{"compound": "triclinic LiBiP₂O₇", "space_group": "P1", "method": "DFT-r2SCAN", "volume [Å³ per atom]": 12.8}
{"compound": "cubic Mo₃Mn₂GeN", "space_group": "Fd-3m", "method": "DFT (LDA)", "ΔE_f [eV/atom]": -0.38}